DFT results

Calculations on K2NiSb2 (Cmcm) with r2SCAN+rVV10 yield a m_e* of 0.20 m_e.
Calculations on GaNpO4(OH)2 (P-1) with r²SCAN yield an energy above the hull (EAH) of 84 meV/atom, a cohesive energy of 4.85 eV per atom, a calculated density of 6.36 g/cm³ and an energy of formation including the spin-orbit interaction of -1.986 eV per atom.